We ran TASK on r2SCAN geometries on Fd-3m diamond containing 1.4×10²¹ cm⁻³ of substitutional As (0.781% of all C sites) (periodic dopants in charge state q = 0, undoped lattice parameters from r2SCAN, w/o SOC) (remark: the same calculation in HSE06 missed its lab check) and found that its calculated change in E$_g$ with doping (host-like valence edge to host-like conduction edge) is -0.125 eV.
When InSb (F-43m) at a substitutional Hg doping level of 4.5×10²⁰ cm⁻³ (In-site dopant fraction x = 3.12%) (neutral dopant repeated periodically, cell clamped at the dopant-free r2SCAN+rVV10 lattice, SO coupling ignored) is calculated with LAK on r2SCAN geometries (remark: the same calculation in HSE06 missed its lab check), the calculated change in E$_g$ with doping (host-like valence edge to host-like conduction edge) is -0.066 eV.